| Formula | Symmetry | Case | Functional | Remark | Result |
|---|---|---|---|---|---|
| wurtzite AlN | P63mc | Ca on Al's site next to Ca on Al's site, charge +1, spin 3/2, about C1 symmetry | PBEsol on HSE06 geometries | the ground state is unsure | net unpaired spin on all aluminum atoms combined 0.04 electrons; net unpaired spin on all calcium atoms combined 0.14 electrons; net unpaired spin on all nitrogen atoms combined 2.81 electrons |
| alpha-Al2O3 | R-3c, no. 167 | complex formed by a Ga-on-Al substitution and a La-on-Al substitution (GaAl–LaAl), +1 charge state, S = 1/2, symmetry close to C1 | PBEsol on HSE06 geometries | - | net unpaired spin on all aluminum atoms combined -0.01 electrons; net unpaired spin on all gallium atoms combined 0.00 electrons; net unpaired spin on all lanthanum atoms combined 0.04 electrons; net unpaired spin on all oxygen atoms combined 0.97 electrons |